First-principles data

PBEsol on rescaled r²SCAN geometries gives brittle cleavage on a (10-10) plane containing an interstitial hydrogen layer in hexagonal aluminum nitride (P63mc, #186) (hexagonal wurtzite, hydrogen sheet concentration 12.95 atoms per nm² or 2 for every primitive 2D cell, uncharged cell, split between atomic planes spaced 1.79 Å, each surface exposing both Al and N) (remark: not checked against measurements; the guests' form in the crystal is probably only metastable) a change in the work of rigid separation from the pure host value, per hydrogen atom of -0.61 eV, a critical stress σ_c for rigid cleavage, estimated at the r²SCAN peak-stress opening of 33.8 GPa and a relative change in peak traction compared with the pure crystal, estimated at the r2SCAN peak opening of -19.6 %.